HSE06 run on Al3In2P2As3 (#5), (100) surface, 9.1 Å film finished: mean nearest-neighbour (NN) spacing = 2.460 Å, slab thickness d between the centres of the outermost atoms = 8.666 Å, closest atom–atom distance = 2.342 Å
r2SCAN+D3(BJ) run on Ga2In2Se5Te (#8), freestanding sheet, 1 layer finished: mean nearest-neighbour (NN) spacing = 2.487 Å, distance between the outermost atomic planes = 6.777 Å, length of lattice vector a = 3.992 Å, cell length b = 6.843 Å
r2SCAN run on Hf-Fe-In compound Hf3Fe2In (#123), (101) surface, 11.7 Å film finished: mean nearest-neighbour (NN) spacing = 2.659 Å, slab thickness d between the centres of the outermost atoms = 10.45 Å, closest atom–atom distance = 2.458 Å
r2SCAN run on cobalt aluminum fluoride CoAlF6 (#148), (10-10) surface, 4.3 Å film finished: mean nearest-neighbour (NN) spacing = 1.755 Å, slab thickness d between the centres of the outermost atoms = 5.000 Å, closest atom–atom distance = 1.636 Å
PBEsol run on SnGeTe2 (Cm), (010) surface, 4.3 Å film finished: mean nearest-neighbour (NN) spacing = 2.833 Å, slab thickness d between the centres of the outermost atoms = 2.321 Å, closest atom–atom distance = 2.762 Å
r2SCAN+D3(BJ) run on La2GeI2 (#164), freestanding sheet, 3 layers finished: mean nearest-neighbour (NN) spacing = 3.172 Å, distance between the outermost atomic planes = 29.20 Å, mean interlayer distance = 10.86 Å
r2SCAN run on Sc3Ir2Zn (P4/mmm), (101) surface, 9.1 Å film finished: mean nearest-neighbour (NN) spacing = 2.691 Å, slab thickness d between the centres of the outermost atoms = 7.836 Å, closest atom–atom distance = 2.550 Å
r2SCAN run on Ru-Pt-Al compound Ru2PtAl3 (#123), (101) surface, 5.7 Å film finished: mean nearest-neighbour (NN) spacing = 2.470 Å, slab thickness d between the centres of the outermost atoms = 4.544 Å, closest atom–atom distance = 2.440 Å
PBEsol run on Mn-Co-Sn compound Mn2CoSn (#216), (110) surface, 4.2 Å film finished: mean nearest-neighbour (NN) spacing = 2.515 Å, slab thickness d between the centres of the outermost atoms = 3.067 Å, closest atom–atom distance = 2.444 Å
r2SCAN run on tantalum gallium nitride Ta4Ga2N (#55), (100) surface, 7.2 Å film finished: mean nearest-neighbour (NN) spacing = 2.254 Å, slab thickness d between the centres of the outermost atoms = 5.552 Å, closest atom–atom distance = 2.060 Å
r2SCAN run on Sr-Au-Cu-Ga compound SrAu4CuGa2 (#166), (10-10) surface, 5.1 Å film finished: mean nearest-neighbour (NN) spacing = 2.654 Å, slab thickness d between the centres of the outermost atoms = 3.290 Å, closest atom–atom distance = 2.551 Å
PBEsol run on Au5In2 (C2/c), (100) surface, 13.1 Å film finished: mean nearest-neighbour (NN) spacing = 2.778 Å, slab thickness d between the centres of the outermost atoms = 11.47 Å, closest atom–atom distance = 2.738 Å